First-principles data

formula	system	theory	remark	result
the gas-phase oxidative addition Ir(C2H4)(acac) + SiH2Cl2 → Ir(SiH2Cl)(C2H4)(acac)Cl	acac: acetylacetonate	PBE0-D3(BJ)//ωB97X-D3(BJ)	the same calculation in ωB97M-V missed its lab check on transition metals' reaction enthalpies	reaction enthalpy at 298 K -195.9 kJ/mol
protonolysis reaction W(CH3O)2Cl3(g) + CH3OH(g) → W(CH3O)3Cl2(g) + HCl(g)	-	r2SCAN-D4//ωB97X-D3(BJ)	the same calculation in ωB97M-V missed its lab check on transition metals' reaction enthalpies; strong spin-orbit coupling is left out	reaction enthalpy at 298 K 6.4 kJ/mol
gas-phase ligand exchange NiCl2 + Si(CH3)3(N(CH3)2) → Ni(N(CH3)2)Cl + SiCl(CH3)3	-	ωB97M-V//ωB97X-D3(BJ)	not checked against measurements	reaction enthalpy at 298 K 4.9 kJ/mol; Gibbs energy of reaction at 100 °C and 1 bar -0.1 kJ/mol; Gibbs energy of reaction at 200 °C and 1 bar -1.9 kJ/mol; Gibbs energy of reaction at 300 °C and 1 bar -3.8 kJ/mol; Gibbs energy of reaction at 400 °C and 1 bar -5.7 kJ/mol
ligand redistribution Si(OCH3)4(g) + GeH4(g) → SiH(OCH3)3(g) + GeH3OCH3(g)	-	ωB97M-V//ωB97X-D3(BJ)	not checked against measurements	reaction enthalpy at 298 K 102.9 kJ/mol; Gibbs energy of reaction at 100 °C and 1 bar 86.0 kJ/mol; Gibbs energy of reaction at 200 °C and 1 bar 81.0 kJ/mol; Gibbs energy of reaction at 300 °C and 1 bar 75.9 kJ/mol; Gibbs energy of reaction at 400 °C and 1 bar 70.8 kJ/mol
gas-phase abstraction Mo((CH3)3CN)2(N(CH3)2)2 + OH → Mo(CH3C(CH2)(CH3)N)((CH3)3CN)(N(CH3)2)2 + H2O	-	PW6B95-D3(BJ)//ωB97X-D3(BJ)	the same calculation in ωB97M-V missed its lab check on transition metals' reaction enthalpies; a species has a lower, rearranged form	reaction enthalpy at 298 K -60.7 kJ/mol
ScBr2 + GeH3Br abstraction channel of the gas-phase ScBr3 + GeH3 reaction	-	PBE0-D3(BJ)//ωB97X-D3(BJ)	the same calculation in ωB97M-V missed its lab check on transition metals' reaction enthalpies	reaction enthalpy at 298 K 77.3 kJ/mol
the gas-phase ligand exchange Mo(CH2CHCH2)4 + AlH3 → MoH(CH2CHCH2)3 + AlH2(CH2CHCH2)	-	PW6B95-D3(BJ)//ωB97X-D3(BJ)	not checked against measurements	reaction enthalpy at 298 K 25.0 kJ/mol
protonolysis reaction TaBr2I3(g) + HI(g) → TaBrI4(g) + HBr(g)	-	r2SCAN-D4//ωB97X-D3(BJ)	the same calculation in ωB97M-V missed its lab check on transition metals' reaction enthalpies	reaction enthalpy at 298 K 16.5 kJ/mol
protonolysis reaction Si(OCH3)4(g) + PH3(g) → CH3OSi(OCH3)(PH2)OCH3(g) + CH3OH(g)	-	CCSD(T)//ωB97X-D3(BJ)	-	reaction enthalpy at 298 K 107.9 kJ/mol
gas-phase reaction MoO2(acac)2 + SiH3NHSiH3 → MoO(N(SiH3)2)(acac)2(OH)	second reactant: a molecular model of an imide bridge; surface modeled: silicon nitride; acac: acetylacetonate	ωB97M-V//ωB97X-D3(BJ)	not checked against measurements	reaction enthalpy at 298 K 34.8 kJ/mol; Gibbs energy of reaction at 100 °C and 1 bar 108.5 kJ/mol; Gibbs energy of reaction at 200 °C and 1 bar 128.3 kJ/mol; Gibbs energy of reaction at 300 °C and 1 bar 147.9 kJ/mol; Gibbs energy of reaction at 400 °C and 1 bar 167.3 kJ/mol
formation of PtH(PH2)Cl2(CO) from PtCl2(CO) and PH3 by gas-phase oxidative addition	-	PW6B95-D3(BJ)//ωB97X-D3(BJ)	the same calculation in ωB97M-V missed its lab check on transition metals' reaction enthalpies; a species has a lower, rearranged form; the bond is only partly broken in the product	reaction enthalpy at 298 K -81.8 kJ/mol
gas-phase reaction Mo(cyclo[CH2CHCHCHCHCHCH])(CO)2 + Si(CH3)(OSiH3)3 → Mo(cyclo[CH2CHCHCHCHCHCH])(Si(OSiH3)3)(CH3)(CO)2	second reactant: a molecular model of a methyl; surface modeled: a low-k organosilicate	r2SCAN-D4//ωB97X-D3(BJ)	not checked against measurements; the path may end in a higher isomer of the product	reaction enthalpy at 298 K -19.5 kJ/mol
the gas-phase ligand exchange Mo(CH2CHCH2)Cp(CO)2 + Al(C2H5)3 → Mo(C2H5)Cp(CO)2 + Al(CH2CHCH2)(C2H5)2	-	PBE0-D3(BJ)//ωB97X-D3(BJ)	not checked against measurements	reaction enthalpy at 298 K 84.3 kJ/mol
the gas-phase ligand exchange Ir(acac)3 + BH3 → IrH(acac)2 + BH2OC(CH3)(CHC(CH3)(O))	acac: acetylacetonate	PW6B95-D3(BJ)//ωB97X-D3(BJ)	not checked against measurements	reaction enthalpy at 298 K -111.8 kJ/mol
gas-phase conversion of MoCl4 to Mo(SiCl3)Cl3 via silylation by Si2Cl6 with release of SiCl4	-	PBE0-D3(BJ)//ωB97X-D3(BJ)	not checked against measurements	reaction enthalpy at 298 K -15.1 kJ/mol
the gas-phase silylation MoH2(EtCp)2 + SiH4 → MoH(EtCp)2(SiH3) + H2	-	r2SCAN-D4//ωB97X-D3(BJ)	not checked against measurements	reaction enthalpy at 298 K -26.2 kJ/mol
gas-phase oxidative addition Rh(C2H4)Cp + Cl2 → Rh(C2H4)CpCl2	-	PBE0-D3(BJ)//ωB97X-D3(BJ)	the same calculation in ωB97M-V missed its lab check on transition metals' reaction enthalpies	reaction enthalpy at 298 K -308.9 kJ/mol
protonolysis reaction SnHCl3(g) + H2(g) → SnH2Cl2(g) + HCl(g)	-	ωB97M-V//ωB97X-D3(BJ)	-	reaction enthalpy at 298 K 64.6 kJ/mol; Gibbs energy of reaction at 100 °C and 1 bar 54.5 kJ/mol; Gibbs energy of reaction at 200 °C and 1 bar 51.9 kJ/mol; Gibbs energy of reaction at 300 °C and 1 bar 49.4 kJ/mol; Gibbs energy of reaction at 400 °C and 1 bar 47.1 kJ/mol
the gas-phase silylation RuOF4 + SiH2Cl2 → RuO(SiHCl2)F3 + HF	-	ωB97M-V//ωB97X-D3(BJ)	not checked against measurements; a species has a lower, rearranged form	reaction enthalpy at 298 K -107.7 kJ/mol; Gibbs energy of reaction at 100 °C and 1 bar -106.0 kJ/mol; Gibbs energy of reaction at 200 °C and 1 bar -104.9 kJ/mol; Gibbs energy of reaction at 300 °C and 1 bar -103.9 kJ/mol; Gibbs energy of reaction at 400 °C and 1 bar -102.9 kJ/mol
protonolysis reaction ReF6(g) + HCOOH(g) → Re(HCOO)F5(g) + HF(g)	-	CCSD(T)//ωB97X-D3(BJ)	the same calculation in ωB97M-V missed its lab check on transition metals' reaction enthalpies; strong spin-orbit coupling is left out	reaction enthalpy at 298 K 7.2 kJ/mol
the gas-phase silylation RhCl3 + Si2Cl6 → Rh(SiCl3)Cl2 + SiCl4	-	ωB97M-V//ωB97X-D3(BJ)	not checked against measurements; a ground state's spin is unsure	reaction enthalpy at 298 K -185.1 kJ/mol; Gibbs energy of reaction at 100 °C and 1 bar -183.1 kJ/mol; Gibbs energy of reaction at 200 °C and 1 bar -183.0 kJ/mol; Gibbs energy of reaction at 300 °C and 1 bar -183.1 kJ/mol; Gibbs energy of reaction at 400 °C and 1 bar -183.2 kJ/mol
gas-phase reaction MoO2Br2 + Si(OH)3(Si(OH)3) → MoO2(Si(OH)3)Br + SiBr(OH)3	second reactant: a molecular model of an oxygen vacancy, which is an Si-Si bond; surface modeled: silica	CCSD(T)//ωB97X-D3(BJ)	not checked against measurements; a species has a lower, rearranged form	reaction enthalpy at 298 K 9.9 kJ/mol
ligand redistribution WO(CH3)3Cl(g) + Al(CH3)3(g) → WO(CH3)4(g) + Al(CH3)2Cl(g)	-	r2SCAN-D4//ωB97X-D3(BJ)	not checked against measurements	reaction enthalpy at 298 K -1.4 kJ/mol
the gas-phase oxygen transfer Ir(acac)(cod) + N2O → IrO(acac)(cod) + N2	acac: acetylacetonate, cod: 1,5-cyclooctadiene	r2SCAN-D4//ωB97X-D3(BJ)	the same calculation in ωB97M-V missed its lab check on transition metals' reaction enthalpies; strong spin-orbit coupling is left out	reaction enthalpy at 298 K -22.3 kJ/mol